## SnZrSe₄ [No. 164]
rev-vdW-DF2 results
E_form: -0.9 eV/atom

## ordered MgS₀.₆Se₀.₄ [No. 160]
PET-MAD-S 1.6+D3(BJ) (machine-learned potential) results
E_form: -1.6 eV/atom

## In₂BP₃ [No. 156]
MACE-MPA-0 (machine-learned potential) results
E_form: 0.1 eV/atom

## Zr₃Si₃N₈ [No. 166]
PET-OMat-S (machine-learned potential) results
E_form: -1.0 eV/atom

## In2GaPSb2 [I-4m2]
r²SCAN results
E_form: -0.2 eV/atom

## ReMn₅Pt₂ [No. 123]
PBEsol results
remark: doubtful: it includes the strain energy of another functional's geometry
E_form: -0.1 eV/atom

## ScSn3N4 [Pm-3m]
MACE-MPA-0 (machine-learned potential) results
E_form: 0.0 eV/atom

## ordered Sn₀.₅Si₀.₅O₂ [No. 14]
PBEsol results
E_form: -2.2 eV/atom

## GaB2Al3As6 [P31m]
PBEsol results
E_form: -0.1 eV/atom

## MnCo₂P₂O₈ [No. 14]
PBE+U results
E_form: -2.3 eV/atom

## Tl₃SbS₃ [No. 160]
WC results
E_form: -0.3 eV/atom

## KLaTi2O6 [Amm2]
SevenNet-l3i5 (machine-learned potential) results
E_form: -3.1 eV/atom

## BaSrHf₂O₆ [No. 225]
WC results
E_form: -3.6 eV/atom

## 6H-silicon carbide
PET-OMat-S (machine-learned potential) results
E_form: -0.3 eV/atom
experimental value: formation enthalpy -65.2 kJ/mol (6H, 298 K)

## HgO [P3221]
MACE-MPA-0+D3(BJ) (machine-learned potential) results
E_form: -0.5 eV/atom
experimental value: formation enthalpy -90.5 kJ/mol (yellow, hexagonal)

## PtCoNiSi₆ [No. 107]
PBE results
E_form: -0.4 eV/atom